compound; theory; energy of a C2/c structure above this one [eV/atom]
pyrite-type NiP2; rev-vdW-DF2; 0.035